Calculated properties

## H-terminated Si(100)-(2×1) (one H per dimer atom), band of the scissor of CH2 bonded to C and Si (one mode per cell) at the reacting site after the step Si-H* + Si(nPr)Cl3 → Si-Si(nPr)Cl2* + HCl, 1.2 nm² surface cell
r2SCAN+rVV10 results
remark: the product may have lower forms
harmonic wavenumber: 1416 cm^-1
harmonic frequency ω of the deuterated analog (D for H): 1042 cm^-1